First-principles data

Calculations on Li on Ga's site next to Sc on Ga's site in wurtzite GaN (P63mc) (charge -1, spin 1/2, about C1 symmetry, nucleus: Ga with 4 N at 1.94 to 1.95 Å, 3.51 Å from the atom with the most spin) with PBEsol on HSE06 geometries yield a CQ(⁶⁹Ga) of 1.48 MHz and a local spin population from Voronoi analysis of -0.001 electrons. Calculations on substitutional Tc on the Ga site in β-gallium(III) oxide (charge +2, spin 1, on the Ga site with 6 O at a mean 2.00 Å, about C1 symmetry, nucleus: Ga with 4 O at 1.81 to 1.93 Å, 3.4 Å from the atom with the most spin) with r²SCAN on HSE06 geometries yield a CQ(⁶⁹Ga) of 34.8 MHz and a local spin population from Voronoi analysis of 0.009 electrons.